Simulation summary

- Al [Fm-3m], (311) surface, 3.6 Å film: PET-OMAD-S (machine-learned potential) E_surf 1.17 J/m2 [observed: Al (Fm-3m): mean surface energy = 0.98 J/m²]
- tiemannite (HgSe), (110) slab, 8.7 Å thin film: r2SCAN meta-GGA E_surf 0.17 J/m2